Computed values

Q: What does r2SCAN+rVV10 with HSE06 band edges give for an orthorhombic AlGaN2(100) [wurtzite (11-20)]/trigonal SrMg2As2(0001) stack?
A: The VBM of the film relative to the substrate is -1.69 eV and the CBM of the film relative to the substrate is 0.84 eV.

Q: What does r2SCAN+rVV10 give for P63/mmc MoSe2(0001) on C2/c Y2SiO5(20-1)?
A: The ideal work of separation is 0.38 J m-2, the closest atomic contact across the interface is 2.75 Å and the interface dipole barrier is -0.14 eV.

Q: What does dielectric-dependent PBE0 give for the a-Ca0.9B0.1O1.05/GaN insulator-semiconductor interface (remark: a learned potential made the glass)?
A: The computed band-gap energy of the gate insulator is 5.196 eV.

Q: What does r2SCAN with HSE06 band edges give for NiSi on Si(111), with segregated Be (remark: this method failed its lab check)?
A: The n-type barrier height is 0.60 eV and the p-type barrier height is 0.52 eV.

Q: What does r2SCAN meta-GGA give for TiB on diamond(001)?
A: The interfacial energy is 3.30 J m-2.

Q: What does r2SCAN with HSE06 band edges give for Ca2In on Ge(110) (remark: this method failed its lab check)?
A: The n-type barrier height is 0.49 eV and the p-type barrier height is 0.16 eV.

Q: What does r2SCAN meta-GGA give for a HfSi2/Si(100) Schottky contact, with segregated Y?
A: The interfacial energy is 0.51 J m-2.

Q: What does r2SCAN with HSE06 band edges give for Ta2Ni on GaAs(001) (remark: this method failed its lab check)?
A: The n-type barrier height is 0.65 eV and the p-type barrier height is 0.57 eV.

Task: estimate the HSE06 hybrid DFT result for interstitial Cl at the TiSi(101)/Si(001) interface (sheet concentration of 1.69×10¹⁴ atoms/cm²) (remark: another sort of site lies lower; a lone dopant may differ; an idealized interface; the same calculation in r2SCAN failed its lab check).
Answer: E_seg (relative to bulk TiSi) -2.39 eV and partition energy ΔE_part (TiSi − Si) 1.15 eV

Q: What does r2SCAN+rVV10 give for monoclinic CaGa4O7(100) on top of tetragonal GeO2(100)?
A: The ideal work of separation is 1.63 J m-2, the closest atomic contact across the interface is 1.90 Å and the interface dipole barrier is -0.79 eV.

Q: What does r2SCAN+rVV10 with HSE06 band edges give for CuAu-type NbIr(100) on top of β-ZrMo2O8(001) (remark: this method failed a lab check: a barrier's change between two metals on one substrate)?
A: The n-type barrier height is 0.35 eV and the p-type barrier height is 3.98 eV.

Q: What does r2SCAN+rVV10 give for a film of Ni(111) on MoN(10−11)?
A: The ideal work of separation is 3.51 J m-2, the work of adhesion (capped at twice the metal surface energy) is 3.51 J m-2, the Young contact angle θY is 65 deg and the separation between the metal and substrate slabs is 1.70 Å.